Simulation summary

Q: What does ωB97X-D3(BJ) give for the post-reaction complex for the gas-phase ligand metathesis TaH2(CH3O)3 + SiH4 → TaH3(CH3O)2 + SiH3OCH3 (2S+1 = 1)?
A: The length of the Ta–O bond that is cleaved in the reaction is 2.29 Å, the Mayer bond order of the Ta–O bond broken in the reaction is 0.24, the length of the Si–H bond that is cleaved in the reaction is 2.39 Å, the Mayer bond order of the Si–H bond broken in the reaction is 0.11, the separation of the tantalum and hydrogen atoms between which the reaction forms a bond is 1.79 Å and the bond order (Mayer) of the Ta–H bond formed on going from reactants to products is 0.87.